Computed values

[r²SCAN, of the electrons alone] MgBrCl (space group P-3m1): refractive index = 1.696, birefringence = 0.102
[r²SCAN, of the electrons alone] Ba₂CuO₂I (space group Pmmn): refractive index = 1.920, birefringence = 0.083